Calculated properties

Lu3As2Se (space group I4/mmm)
functional: r2SCAN+rVV10
net magnetization: 0.00 μ_B/atom

Ca3Al2Si3S12 (space group Ia-3d)
functional: r2SCAN meta-GGA
mass density: 2.64 g/cm³
ΔE vs. competing phases: 76 meV per atom
cohesive energy of the solid: 4.49 eV/atom

OsW2Te4 (space group P1)
functional: r2SCAN+rVV10
bulk modulus: 50 GPa

KNa8V3O3S9 (space group P21)
functional: HSE06 hybrid DFT
volume per atom: 22.1 Å³/atom

Ag2CuPSe4 (space group Pmn2_1)
functional: r2SCAN meta-GGA
volume per atom: 22.9 Å³/atom

CuP2Se (space group C2/m), (001) surface
functional: r2SCAN meta-GGA
ionisation energy: 4.86 eV

AlVO4 (space group Cmcm)
functional: r2SCAN+U
mass density: 3.65 g/cm³
ΔE vs. competing phases: 21 meV per atom

PaB12 (space group Fm-3m), (111)-oriented surface
functional: r2SCAN meta-GGA
surface energy per unit area: 3.06 J/m^2